Simulation summary

compound; case; theory; result
intermediate in the aqueous cleavage of the Si-Br bond of Si(SiH3)3-Br (a cluster model of silicon after a halogen's etch) by water (helped by F⁻); "3 further explicit waters, etchant at 1 mol/L, associative path; at this point: adduct"; B3LYP-D4/C-PCM; "Si–Br(leaving group) distance 2.925 Å; new-bond length d(Si–O) 1.816 Å; angle subtended at the central atom by the added group and the leaving group 179 deg"
first transition state in the aqueous cleavage of the Si-Br bond of Si(SiH3)3-Br (a cluster model of silicon after a halogen's etch) by NH3; "3 further explicit waters, etchant at 1 mol/L, associative path; at this point: Si-N forms"; B3LYP-D4/C-PCM; "Si–Br(leaving group) distance 2.353 Å; unsigned wavenumber of the imaginary mode 74 cm⁻¹; d(Si–N) of the forming bond 3.139 Å; ∠(incoming group···central atom–leaving group) 174 deg"
SiBr4 + SiH3 → SiBr3 + SiH3Br (abstraction, gas phase); -; ωB97X-D3(BJ); "first reactant's reacting Si–Br bond length 2.18 Å; BO_Mayer(Si–Br) of the reacting bond in reactant 1 1.26; Hirshfeld partial charge on the Si atom of the first reactant 0.25 e"
gaseous SiBr⁻; triplet, anion of: bromosilylidyne radical; ωB97X-D3(BJ); distance between the silicon and bromine atoms 2.403 Å
reactant-side complex (MoO2Br2 + Si(NH2)(OSiH3)3 → MoO2(NH2)Br + SiBr(OSiH3)3, gas phase); "singlet; second reactant: a molecular model of an amino group on oxide; surface modeled: silicon oxynitride"; ωB97X-D3(BJ); "r_Si–Br (bond formed during the reaction) 3.49 Å; Si-Br MBO (bond formed on reaction) 0.02"
gaseous SiBr; -; PBE0-D3(BJ); "d(Si-Br), centre to ligand 2.229 Å; IAO charge on the central Si 0.19 e; Q_Bader of the central Si 0.69 e"
the transition state of the gas-phase protolysis SiBr4 + HCOOH → SiBr3OCHO + HBr; singlet path; ωB97X-D3(BJ); "length of the breaking Si–Br bond 2.75 Å; Mayer bond order of the breaking Si–Br bond 0.49; length of the breaking H–O bond 1.14 Å; Mayer bond order of the breaking H–O bond 0.56; bond-forming Si···O distance 1.74 Å; MBO(Si···O) for the bond being formed 0.88"
intermediate in the aqueous cleavage of the Si-Br bond of SiH2(SiH3)-Br (a cluster model of silicon after a halogen's etch) by F⁻; "3 further explicit waters, etchant at 1 mol/L, associative path; at this point: adduct"; B3LYP-D4/C-PCM; "Si–Br(leaving group) distance 2.966 Å; new-bond length d(Si–F) 1.699 Å; angle subtended at the central atom by the added group and the leaving group 178 deg"
intermediate in the aqueous cleavage of the Si-Br bond of SiH2(SiH3)-Br (a cluster model of silicon after a halogen's etch) by water; "3 further explicit waters, in pure water, associative path; at this point: adduct"; B3LYP-D4/C-PCM; "Si–Br(leaving group) distance 2.741 Å; new-bond length d(Si–O) 1.858 Å; angle subtended at the central atom by the added group and the leaving group 176 deg"
TS for the homogeneous vapor-phase exchange of ligands that converts MoO2Br2 and SiH2I2 into MoO2BrI and SiH2BrI; on the singlet potential energy surface; ωB97X-D3(BJ); "bond-forming Si···Br distance 2.45 Å; MBO(Si···Br) for the bond being formed 0.71"
TS for the homogeneous vapor-phase exchange of ligands that converts SiBr4 and BH3 into SiHBr3 and BH2Br; on the singlet potential energy surface; ωB97X-D3(BJ); "length of the breaking Si–Br bond 2.43 Å; Mayer bond order of the breaking Si–Br bond 0.70; length of the breaking B–H bond 1.27 Å; Mayer bond order of the breaking B–H bond 0.54; bond-forming Si···H distance 1.70 Å; MBO(Si···H) for the bond being formed 0.41"
saddle point of the gas-phase MoO2Br2 + c-(NHSiH2NHSiH2) → MoO2(NHSiH2NHSiH2Br)Br reaction; "singlet path; second reactant: a molecular model of a silazane ring of two Si; surface modeled: silicon nitride"; ωB97X-D3(BJ); "bond-forming Si···Br distance 2.45 Å; MBO(Si···Br) for the bond being formed 0.65"